Simulation summary

crystal & space group & system & method & remark & result \\
\hline
Mo1 N4 Nb2 Zr1 & P3m1 & - & optPBE-vdW & doubtful: it includes the strain energy of another functional's geometry & E$_f$ -1.12 eV atom⁻¹ \\
Ni3Cu7 & C2/m & (100) surface, 12.4 Å film & PBEsol & - & vacuum work function 4.48 eV \\
Co11 Ir3 & P$\bar{6}$m2 & point defect Au$_{Co}$ (site 5 of 6), 9.09% Au & HISS & doubtful: the cell isn't fully relaxed & N(E) within ~0.4 eV of E$_F$ 0.302 states/eV per atom; spin polarization ratio near the Fermi energy -19.35 %; total magnetization of the cell 23.27 Bohr magnetons; maximum atom-resolved spin moment 2.466 Bohr magnetons \\
MgTi2Ga2 & P4/mbm & - & r²SCAN & - & volume per atom 16.8 Å³/atom \\
Co2 Fe3 & I4/mmm & neutral point defect Co$_{Fe}$ (next to 8 Co), 25-atom cell & PBEsol+DMFT & - & maximum long-time d-shell magnetic moment in the paramagnetic phase 2.379 Bohr magnetons; largest equal-time local magnetic moment of any d shell 2.661 Bohr magnetons \\
L12 FePt3 & Pm-3m & Sc substituting for Pt, 16.7% Sc & r²SCAN & not the ground state & lattice parameter along the a axis 3.917 Å; mean distance between the dopant and its 12 nearest neighbours 2.770 Å; relative change in volume per atom 2.057 % \\
Hf3RuCu2 & P4/mmm & neutral Ru-on-Cu antisite, 24-atom cell, from the pure elements & PET-OMAD-S (machine-learned potential) & - & energy of formation -1.20 eV \\
Hf2Sn2S5Se3 & Pm & neutral Sn-on-S antisite (site 2 of 5), 24-atom cell & r²SCAN+D3(BJ) & doubtful: the cells may differ in a second way, such as a distortion that only some of them made, so their differences needn't come from the stated change & mean outward displacement of first-shell atoms from the defect site 0.051 Å; largest displacement of a host atom 1.214 Å \\
As2 O6 Pd1 & P$\bar{3}$1m & (11$\bar{2}$0) slab, 7.4 Å film & r²SCAN & - & ionization potential 6.79 eV \\
Ge1 S2 Se2 Sn1 & P2$_1$/m & freestanding sheet, 2 layers & HISS & - & calculated minimum direct band gap 1.375 eV; hole eff. mass (directional harmonic avg.) 0.678 m₀ \\
Ir2 Ni8 Zn1 & C2/m & (001) slab, 10.9 Å film & r²SCAN & - & vacuum work function 4.68 eV \\
Co1 Sc5 & C2/m & (110) slab, 12.4 Å film & vdW-DF2 & - & N(E) within ~0.2 eV of E$_F$ 1.517 states/eV per atom \\
NaCl-type NdN & - & (110) slab, 3.5 Å film & r²SCAN & - & CBM depth below vacuum 1.45 eV \\
Ni4 Pd2 Pt1 & R3m & - & r²SCAN & - & N(E) within ~0.4 eV of E$_F$ 0.860 states/eV per atom; spin polarization ratio near the Fermi energy -62.79 %; maximum atom-resolved spin moment 0.990 Bohr magnetons \\
Co1 O3 Te1 & Pnma & - & r²SCAN & not the ground state & volume per atom 12.0 Å³/atom \\
Rh1 Zn4 Zr5 & P4/mmm & (110) slab, 9.4 Å film & HSE06 & - & vacuum work function 4.10 eV \\
Mg1 O3 Ti1 & P$\bar{1}$ & (100) slab, 15.1 Å film & HSE06 & - & CBM depth below vacuum 1.29 eV \\
Ni4 Zn1 & - & slab cut parallel to the (110) plane, about 12 Å thick ({210} on the underlying cubic axes) & r²SCAN & - & magnetic moment 0.43 Bohr magnetons per atom \\
Mg2 Sb3 Sr2 & P$\bar{1}$ & - & r²SCAN & - & lattice parameter along the a axis 4.735 Å; b-axis lattice constant 9.061 Å; c 10.97 Å \\
Ra2ScSbO6 & Fm-3m & - & DD-RSH-CAM & - & calculated largest energy gap near the Fermi level 6.537 eV; calculated HOMO-LUMO energy gap ΔE$_{HL}$ 6.537 eV \\
S10 Sn4 Zr1 & C2/m & freestanding sheet, 1 layer & r²SCAN+D3(BJ)-ATM & - & CBM depth below vacuum 5.67 eV \\
InSn5O3F3Br3 & P1 & far pair & LDA & doubtful: it includes the strain energy of another functional's geometry & pair interaction energy E$_{int}$ (negative values indicate attraction) -0.383 eV \\
BaV2F6 & P-31m & (11-20) surface, 11.0 Å film & HSE06 & not the ground state & ionization potential 4.45 eV \\
rutile GeO$_2$ & - & point defect Be$_{Ge}$, 1 in 8 & LDA & doubtful: the moment doesn't fit the electron count, so bands are partly filled on this k-mesh & total magnetization of the cell 0.783 Bohr magnetons; maximum atom-resolved spin moment 0.066 Bohr magnetons \\